{"formula": "amorphous In-Zn-O with In:Zn = 5:1", "case": "H atom (of a hydroxyl; nearest O at 1.016 and 1.62 Å; its O has Zn at 2.09 Å (which has 4 O), In at 2.19 Å (5 O), In at 2.28 Å (5 O)) at interstitial H (charge -1; as a hydroxyl; nearest metals Zn at 2.5 Å, In at 2.7 Å, In at 2.9 Å, In at 2.9 Å and In at 3.1 Å)", "xc": "HSE06 on r2SCAN geometries", "remark": "such values missed their lab check, which had only other elements; a learned potential made the glass; it may ionize in a larger cell; metals trap two of the electrons, and in HSE06 such forms are almost never as stable as charge +1; includes a lasting rearrangement of the glass", "²H quadrupole coupling C_Q (eQV_zz/h) [MHz]": 0.166, "asymmetry ηQ of the quadrupole coupling tensor": 0.03}
{"formula": "amorphous In-Ga-O with In:Ga = 1:1", "case": "H atom (of a hydroxyl; nearest O at 0.970 and 2.28 Å; its O has In at 2.16 Å (which has 6 O), In at 2.19 Å (6 O), In at 2.40 Å (4 O)) at interstitial H (charge -1; as a hydroxyl; nearest metals In at 2.5 Å, In at 2.5 Å, In at 2.6 Å, In at 2.8 Å and Ga at 3.0 Å)", "xc": "r2SCAN meta-GGA", "remark": "such values missed their lab check, which had only other elements; a learned potential made the glass; metals trap two of the electrons, and in HSE06 such forms are almost never as stable as charge +1; includes a lasting rearrangement of the glass", "²H quadrupole coupling C_Q (eQV_zz/h) [MHz]": 0.290, "asymmetry ηQ of the quadrupole coupling tensor": 0.01}
{"formula": "non-crystalline In–Ga–Zn oxide with [In]:[Ga]:[Zn] = 1:3:6", "case": "H atom (neighbours Ga at 1.67 Å (which has 3 O), Ga at 1.68 Å (3 O); nearest O at 2.65 and 2.77 Å) at an O vacancy holding two H (charge 0; as two H on metals; the missing O was bonded to 2 Ga and 1 Zn; nearest metals Ga at 1.8 Å, Ga at 1.9 Å, Zn at 2.5 Å, Ga at 2.6 Å and Zn at 3.2 Å)", "xc": "HSE06 on r2SCAN geometries", "remark": "such values missed their lab check, which had only other elements; a learned potential made the glass", "²H quadrupole coupling C_Q (eQV_zz/h) [MHz]": 0.088, "asymmetry ηQ of the quadrupole coupling tensor": 0.25}
{"formula": "amorphous In-Ga oxide (In:Ga = 2:1)", "case": "H atom (of a hydroxyl; nearest O at 1.006 and 1.50 Å; its O has In at 2.15 Å (which has 5 O), In at 2.18 Å (7 O), In at 2.32 Å (5 O)) at interstitial H (charge -1; as a hydroxyl; nearest metals Ga at 2.4 Å, In at 2.5 Å, In at 2.7 Å, In at 2.7 Å and In at 2.8 Å)", "xc": "HSE06 on r2SCAN geometries", "remark": "such values missed their lab check, which had only other elements; a learned potential made the glass; metals trap two of the electrons, and in HSE06 such forms are almost never as stable as charge +1", "²H quadrupole coupling C_Q (eQV_zz/h) [MHz]": 0.168, "asymmetry ηQ of the quadrupole coupling tensor": 0.03}
{"formula": "non-crystalline In–Ga–Zn oxide with [In]:[Ga]:[Zn] = 3:2:1", "case": "H atom (of a hydroxyl; nearest O at 1.027 and 1.48 Å; its O has Ga at 1.86 Å (which has 4 O), In at 2.21 Å (6 O)) at interstitial H (charge -1; as a hydroxyl; nearest metals Ga at 2.3 Å, Zn at 2.6 Å, In at 2.7 Å, Ga at 2.7 Å and Ga at 3.0 Å)", "xc": "HSE06 on r2SCAN geometries", "remark": "such values missed their lab check, which had only other elements; a learned potential made the glass; it may ionize in a larger cell; metals trap two of the electrons, and in HSE06 such forms are almost never as stable as charge +1", "²H quadrupole coupling C_Q (eQV_zz/h) [MHz]": 0.139, "asymmetry ηQ of the quadrupole coupling tensor": 0.10}
{"formula": "amorphous In-Ga-Zn oxide (In:Ga:Zn = 2:3:1)", "case": "H atom (neighbours In at 1.79 Å (which has 4 O), In at 2.06 Å (5 O); nearest O at 2.47 and 2.64 Å) at interstitial H (charge -1; as H on metal; nearest metals In at 1.8 Å, In at 2.1 Å, Ga at 2.7 Å, Ga at 2.8 Å and In at 3.2 Å)", "xc": "LAK on r2SCAN geometries", "remark": "such values missed their lab check, which had only other elements; a learned potential made the glass; the structure isn't a minimum in HSE06; usually not the lowest form at this charge; includes a lasting rearrangement of the glass", "²H quadrupole coupling C_Q (eQV_zz/h) [MHz]": 0.058, "asymmetry ηQ of the quadrupole coupling tensor": 0.32}
{"formula": "amorphous In-Zn-O with In:Zn = 2:1", "case": "H atom (neighbours In at 1.81 Å (which has 5 O), In at 1.82 Å (5 O); nearest O at 2.50 and 2.59 Å) at interstitial H (charge -1; as H on metal; nearest metals In at 1.8 Å, In at 1.8 Å, In at 3.2 Å, In at 3.5 Å and In at 3.6 Å)", "xc": "LAK on r2SCAN geometries", "remark": "such values missed their lab check, which had only other elements; a learned potential made the glass; usually not the lowest form at this charge; includes a lasting rearrangement of the glass", "²H quadrupole coupling C_Q (eQV_zz/h) [MHz]": 0.083, "asymmetry ηQ of the quadrupole coupling tensor": 0.17}
{"formula": "InGaZnO4 in the amorphous state", "case": "H atom (neighbours Ga at 1.54 Å (which has 3 O); nearest O at 2.39 and 2.78 Å) at an O vacancy with one H 2.3 Å away (charge -1; as H on metal; the missing O was bonded to 1 In and 2 Ga; the metals nearest to the vacant site are Ga at 1.5 Å, Zn at 1.6 Å, Zn at 2.3 Å, Ga at 2.5 Å and Ga at 3.0 Å)", "xc": "LAK on r2SCAN geometries", "remark": "such values missed their lab check, which had only other elements; a learned potential made the glass; metals trap two of the electrons, and in HSE06 such forms are almost never as stable as charge +1", "²H quadrupole coupling C_Q (eQV_zz/h) [MHz]": 0.081, "asymmetry ηQ of the quadrupole coupling tensor": 0.09}